We ran DFT-HSE06 on a (112̄0)-oriented CsICl₆ surface in R3̄m (15.0 Å thick layer) and found that its mean nearest-neighbour distance is 2.616 Å, its vertical distance between the film's topmost and bottommost nuclei is 13.85 Å and its smallest interatomic separation is 2.445 Å.
We ran DFT-r2SCAN on the (101̄0) surface of La₃RhAl₃Sn₂ intermetallic in P6̄2m (19.3 Å thick layer) and found that its mean nearest-neighbour distance is 2.852 Å, its vertical distance between the film's topmost and bottommost nuclei is 17.96 Å and its smallest interatomic separation is 2.662 Å.
We ran DFT-PBEsol on the (101̄0) surface of UPtIn intermetallic in P6̄2m (18.9 Å thick layer) and found that its mean nearest-neighbour distance is 2.804 Å, its vertical distance between the film's topmost and bottommost nuclei is 17.22 Å and its smallest interatomic separation is 2.736 Å.
We ran DFT-r2SCAN on the (110) surface of TiTaIr₂ intermetallic in P4/mmm (4.1 Å thick layer) and found that its mean nearest-neighbour distance is 2.625 Å, its vertical distance between the film's topmost and bottommost nuclei is 2.211 Å and its smallest interatomic separation is 2.601 Å.
When the (001) surface of Y₃AlSe₂ (yttrium aluminum selenide) in Immm (6.3 Å thick layer) is calculated with DFT-r2SCAN, the mean nearest-neighbour distance is 2.889 Å, the vertical distance between the film's topmost and bottommost nuclei is 4.354 Å and the smallest interatomic separation is 2.838 Å.
We ran DFT-r2SCAN on the (110) surface of MgZrPdAg in F-43m (18.6 Å film) and found that its mean nearest-neighbour distance is 2.735 Å, its vertical distance between the film's topmost and bottommost nuclei is 17.54 Å and its smallest interatomic separation is 2.560 Å.
When a sheet of GeP (germanium phosphide) in R3̄m (number of layers: 4) is calculated with r²SCAN+D3(BJ), the mean nearest-neighbour distance is 2.336 Å, the distance between the outermost atomic planes is 27.54 Å and the mean interlayer d-spacing is 7.670 Å.
When the (110) surface of Ir₂ZnAl intermetallic in Fm3̄m (10.6 Å thick layer) is calculated with DFT-r2SCAN, the mean nearest-neighbour distance is 2.561 Å, the vertical distance between the film's topmost and bottommost nuclei is 8.871 Å and the smallest interatomic separation is 2.517 Å.
When the (11-20) surface of CaIn2Ge2 in P-3m1 (8.9 Å film) is calculated with DFT-r2SCAN, the mean nearest-neighbour distance is 2.780 Å, the vertical distance between the film's topmost and bottommost nuclei is 7.147 Å and the smallest interatomic separation is 2.712 Å.
When the (100) surface of CaRuGa₂ intermetallic in Pnma (3.7 Å thick layer) is calculated with DFT-r2SCAN, the mean nearest-neighbour distance is 2.551 Å, the vertical distance between the film's topmost and bottommost nuclei is 2.853 Å and the smallest interatomic separation is 2.390 Å.
We ran r²SCAN+D3(BJ) on a sheet of Ga2Se3 in C2/m (1 layer) and found that its mean nearest-neighbour distance is 2.398 Å, its distance between the outermost atomic planes is 4.307 Å, its cell parameter a is 3.690 Å and its b lattice parameter is 10.12 Å.
We ran HSE06+D3 on a sheet of ZrSn2SSe5 in Cm (2 layers) and found that its mean nearest-neighbour distance is 2.630 Å, its distance between the outermost atomic planes is 9.731 Å and its mean interlayer d-spacing is 6.386 Å.
We ran HSE06+D3 on a sheet of SbSeCl in P6₃mc (number of layers: 3) and found that its mean nearest-neighbour distance is 2.790 Å, its distance between the outermost atomic planes is 15.94 Å and its mean interlayer d-spacing is 6.369 Å.
When a (010) film of Al₂BAs₃ (thickness ≈ 11 Å, indices referred to the ordered cell, P substituted for the outermost As) is calculated with DFT-PBEsol, the mean nearest-neighbour distance is 2.172 Å, the distance between the outermost atomic planes is 9.304 Å and the nearest-neighbour separation between a substitutional atom and the host film is 1.980 Å.
When a sheet of PbO (lead(II) oxide) in Pnma (1L nanosheet) is calculated with r²SCAN+rVV10, the mean nearest-neighbour distance is 2.219 Å, the distance between the outermost atomic planes is 2.782 Å, the cell parameter a is 3.491 Å and the b lattice parameter is 3.535 Å.
We ran DFT-PBEsol on the (112̄0) surface of CoAuIn intermetallic in P3m1 (6.7 Å thick layer) and found that its mean nearest-neighbour distance is 2.600 Å, its vertical distance between the film's topmost and bottommost nuclei is 5.144 Å and its smallest interatomic separation is 2.300 Å.
When a (010)-oriented ordered Cd₀.₂₅Zn₀.₇₅Te surface in Cm (8.7 Å thick layer) is calculated with DFT-HSE06, the mean nearest-neighbour distance is 2.636 Å, the vertical distance between the film's topmost and bottommost nuclei is 7.306 Å and the smallest interatomic separation is 2.597 Å.
When the (101̄0) surface of CaHfN₂ (calcium hafnium nitride) in R3̄m (9.4 Å thick layer) is calculated with DFT-r2SCAN, the mean nearest-neighbour distance is 2.127 Å, the vertical distance between the film's topmost and bottommost nuclei is 8.506 Å and the smallest interatomic separation is 1.949 Å.
When a (010) film of V₂FePt₃ intermetallic (~11 Å thick ({110} of the parent tetragonal lattice), outermost Pt replaced by Pd) is calculated with DFT-PBEsol (remark: doubtful), the mean nearest-neighbour distance is 2.576 Å, the distance between the outermost atomic planes is 9.447 Å and the nearest-neighbour separation between a substitutional atom and the host film is 2.607 Å.
We ran DFT-r2SCAN on the (010) surface of Pt₂B (platinum boride) in Fddd (6.4 Å thick layer) and found that its mean nearest-neighbour distance is 2.123 Å, its vertical distance between the film's topmost and bottommost nuclei is 4.684 Å and its smallest interatomic separation is 2.070 Å.
When the (101̄0) surface of La₄Au₂Ag₃ intermetallic in P3̄m1 (8.8 Å thick layer) is calculated with DFT-r2SCAN, the mean nearest-neighbour distance is 2.995 Å, the vertical distance between the film's topmost and bottommost nuclei is 7.768 Å and the smallest interatomic separation is 2.829 Å.
When the (112̄0) surface of GdCd₂ intermetallic in P6/mmm (9.8 Å thick layer) is calculated with DFT-PBEsol, the mean nearest-neighbour distance is 2.987 Å, the vertical distance between the film's topmost and bottommost nuclei is 7.596 Å and the smallest interatomic separation is 2.792 Å.
When the (001) surface of PbTe₂ (lead telluride) in Pa3̄ (3.8 Å thick layer) is calculated with DFT-r2SCAN, the mean nearest-neighbour distance is 2.839 Å, the vertical distance between the film's topmost and bottommost nuclei is 0.000 Å and the smallest interatomic separation is 2.727 Å.
We ran DFT-HSE06 on a (010)-oriented SnPb₄Se₂Te₃ surface in Cm (6.7 Å thick layer) and found that its mean nearest-neighbour distance is 2.842 Å, its vertical distance between the film's topmost and bottommost nuclei is 4.571 Å and its smallest interatomic separation is 2.519 Å.